Simulation summary

Formula	Symmetry	Method	Remark	Result
trigonal Nb₂C	P-3m1	DFT-r2SCAN	doubtful	Drude plasma energy ħω_p along the c axis 3.292 eV
rhombohedral Hf₂CSe	R-3m	DFT-r2SCAN	doubtful	Drude plasma energy ħω_p along the c axis 0.945 eV; directionally averaged resistivity–mean free path product 35.69 10⁻¹⁶ Ω m²; product of resistivity and electron mean free path along the c direction 150.5 10⁻¹⁶ Ω m²